Simulation summary

Q: What does r2SCAN+rVV10//rev-vdW-DF2 give for the splitting of CH$_3$CHCH$_2$N(CH$_3$)CH$_3$* into CH$_3$CHCH$_2$* and N(CH$_3$)$_2$* on the Ni$_2$Al$_3$(10$\bar{1}$1) surface with aluminum as the outermost layer (remark: not checked against measurements)?
A: The reaction energy for separately adsorbed reactants and products is -0.87 eV.

Task: estimate the DFT-PBEsol result for interstitial In in θ-Al$_2$O$_3$ (C2/m) (at the energy minimum of the migration path) (remark: a rival form or path lies close; not checked against measurements).
Answer: relaxation volume ΔV$_{rel}$ of the +1 charge state, Fermi energy at the valence band edge 28.9 Å³ and relaxation volume in charge state +1 with the Fermi level at the conduction band minimum 36.1 Å³